First-principles data

Task: estimate the PBEsol on HSE06 geometries result for the Vac_Al–Ga_Al center in aluminium nitride (charge 0, spin 3/2, about Cs symmetry, nucleus: Al with 4 N at 1.86 to 1.89 Å, 3.76 Å from the atom with the most spin, mean of 2 alike) (remark: the isotropic part lacks core polarization).
Answer: a_iso(²⁷Al) -6.93 MHz and axial part b of the aluminum-27 hyperfine interaction (A∥ = A_iso + 2b) 0.43 MHz

Q: What does PBEsol on HSE06 geometries give for the H_i–Vac_Al center in theta-aluminium oxide [#12] (charge -1, spin 1/2, on the Al site with 4 O at a mean 1.77 Å, about Cs symmetry, nucleus: Al with 6 O at 1.87 to 1.97 Å, part of the defect, 3.56 Å from the atom with the most spin) (remark: the isotropic part lacks core polarization)?
A: The a_iso(²⁷Al) is -3.03 MHz and the axial part b of the aluminum-27 hyperfine interaction (A∥ = A_iso + 2b) is 0.35 MHz.